Simulation summary

Within PBEsol on HSE06 geometries, the Li_Ga-In_Ga associate in hexagonal gallium nitride (charge 0, spin 1, about C1 symmetry, nucleus: Ga with 4 N at 1.92 to 1.94 Å, 1.94 Å from the atom with the most spin) is found to have a nuclear quadrupole coupling constant (NQCC) of gallium-69 of 9.79 MHz and an integrated spin magnetization in the atom's Voronoi volume of -0.001 electrons.
The point defect Pb_Ga in β-gallium oxide (charge 0, spin 1/2, on the Ga site with 6 O at a mean 2.00 Å, about Cs symmetry, nucleus: Ga with 6 O at 1.92 to 2.08 Å, 6.13 Å from the atom with the most spin, mean of 2 alike) was studied in PBEsol on HSE06 geometries (remark: this charge is never the stable one), where its nuclear quadrupole coupling constant (NQCC) of gallium-69 equals 8.34 MHz and its integrated spin magnetization in the atom's Voronoi volume equals 0.001 electrons.